Calculated properties

| compound | symmetry | method | result |
|---|---|---|---|
| Hf3Ni2AuZn3 | P-62m | r²SCAN | per-atom electron population of the occupied Zn(3d) states 9.9; normalized first moment of the occupied Zn 3d projected density of states about E_F -7.43 eV |
| CaNb2Ga4 | I4/mmm | r²SCAN | per-atom electron population of the occupied Nb(4d) states 4.4; normalized first moment of the occupied Nb 4d projected density of states about E_F -1.91 eV; per-atom electron population of the occupied Ga(4s) states 1.1; normalized first moment of the occupied Ga 4s projected density of states about E_F -6.68 eV; per-atom electron population of the occupied Ga(4p) states 2.3; normalized first moment of the occupied Ga 4p projected density of states about E_F -2.86 eV |
| ScMgRh | I4mm | r²SCAN | per-atom electron population of the occupied Sc(3d) states 1.9; normalized first moment of the occupied Sc 3d projected density of states about E_F -2.03 eV; per-atom electron population of the occupied Rh(4d) states 8.6; normalized first moment of the occupied Rh 4d projected density of states about E_F -2.75 eV |
| MgZnV2O6 | Cm | r2SCAN+U | per-atom electron population of the occupied Zn(3d) states 9.9; occupied Zn 3d band center relative to the valence band maximum -5.80 eV; per-atom electron population of the occupied V(3d) states 3.0; occupied V 3d band center relative to the valence band maximum -3.78 eV; per-atom electron population of the occupied O(2p) states 5.1; occupied O 2p band center relative to the valence band maximum -4.19 eV |
| VH2 | I4/mmm | r²SCAN | per-atom electron population of the occupied V(3d) states 4.0; normalized first moment of the occupied V 3d projected density of states about E_F -2.42 eV; per-atom electron population of the occupied H(1s) states 1.2; normalized first moment of the occupied H 1s projected density of states about E_F -6.78 eV |
| C15H8Cl5NO | P-1 | r2SCAN+rVV10 | per-atom electron population of the occupied C(2p) states 2.6; occupied C 2p band center relative to the valence band maximum -5.33 eV; per-atom electron population of the occupied H(1s) states 0.7; occupied H 1s band center relative to the valence band maximum -5.52 eV; per-atom electron population of the occupied O(2p) states 4.2; occupied O 2p band center relative to the valence band maximum -4.45 eV |
| LaMg3Zn3 | P63/m | r²SCAN | per-atom electron population of the occupied La(5d) states 3.4; normalized first moment of the occupied La 5d projected density of states about E_F -2.13 eV; per-atom electron population of the occupied La(4f) states 0.2; normalized first moment of the occupied La 4f projected density of states about E_F -1.29 eV; per-atom electron population of the occupied Zn(3d) states 10; normalized first moment of the occupied Zn 3d projected density of states about E_F -7.54 eV |
| TlAlMo2O8 | P-3m1 | r²SCAN | per-atom electron population of the occupied Tl(6s) states 1.9; occupied Tl 6s band center relative to the valence band maximum -1.67 eV; per-atom electron population of the occupied Tl(6p) states 0.4; occupied Tl 6p band center relative to the valence band maximum -2.42 eV; per-atom electron population of the occupied Al(3p) states 0.6; occupied Al 3p band center relative to the valence band maximum -4.41 eV |
| SrCa5Zn6 | Cmmm | r²SCAN | per-atom electron population of the occupied Zn(3d) states 10; normalized first moment of the occupied Zn 3d projected density of states about E_F -7.17 eV |
| Ti3CuAl3Ge2 | P-62m | r²SCAN | per-atom electron population of the occupied Ti(3d) states 3.0; normalized first moment of the occupied Ti 3d projected density of states about E_F -1.89 eV; per-atom electron population of the occupied Cu(3d) states 9.7; normalized first moment of the occupied Cu 3d projected density of states about E_F -4.62 eV; per-atom electron population of the occupied Al(3p) states 2.4; normalized first moment of the occupied Al 3p projected density of states about E_F -4.31 eV |
| Sr5In2Ga | Pbam | r²SCAN | per-atom electron population of the occupied In(5s) states 1.7; normalized first moment of the occupied In 5s projected density of states about E_F -5.07 eV; per-atom electron population of the occupied In(5p) states 3.1; normalized first moment of the occupied In 5p projected density of states about E_F -0.97 eV; per-atom electron population of the occupied Ga(4s) states 1.7; normalized first moment of the occupied Ga 4s projected density of states about E_F -5.73 eV |
| Sr3FeSbO7 | I4mm | r2SCAN+U | per-atom electron population of the occupied Fe(3d) states 5.7; occupied Fe 3d band center relative to the valence band maximum -5.51 eV; per-atom electron population of the occupied Sb(5s) states 0.6; occupied Sb 5s band center relative to the valence band maximum -9.52 eV; per-atom electron population of the occupied Sb(5p) states 1.0; occupied Sb 5p band center relative to the valence band maximum -6.36 eV |
| CaIr2Sb2 | P4/nmm | r²SCAN | per-atom electron population of the occupied Ir(5d) states 8.3; normalized first moment of the occupied Ir 5d projected density of states about E_F -3.10 eV; per-atom electron population of the occupied Sb(5s) states 1.6; normalized first moment of the occupied Sb 5s projected density of states about E_F -10.62 eV; per-atom electron population of the occupied Sb(5p) states 3.5; normalized first moment of the occupied Sb 5p projected density of states about E_F -4.50 eV |
| La6AuGa | I4/mmm | r²SCAN | per-atom electron population of the occupied La(5d) states 2.3; normalized first moment of the occupied La 5d projected density of states about E_F -1.16 eV; per-atom electron population of the occupied La(4f) states 0.1; normalized first moment of the occupied La 4f projected density of states about E_F -0.83 eV; per-atom electron population of the occupied Au(5d) states 9.6; normalized first moment of the occupied Au 5d projected density of states about E_F -4.68 eV |
| BiMg2O2(PO4) | Pnma | r²SCAN | per-atom electron population of the occupied Bi(6s) states 1.7; occupied Bi 6s band center relative to the valence band maximum -7.70 eV; per-atom electron population of the occupied Bi(6p) states 1.4; occupied Bi 6p band center relative to the valence band maximum -2.82 eV; per-atom electron population of the occupied P(3p) states 1.0; occupied P 3p band center relative to the valence band maximum -5.16 eV |
| K2BaMo2O8 | R-3m | r²SCAN | per-atom electron population of the occupied K(3p) states 6.0; occupied K 3p band center relative to the valence band maximum -10.61 eV; per-atom electron population of the occupied Ba(5p) states 6.0; occupied Ba 5p band center relative to the valence band maximum -9.83 eV; per-atom electron population of the occupied Mo(4d) states 3.5; occupied Mo 4d band center relative to the valence band maximum -3.09 eV |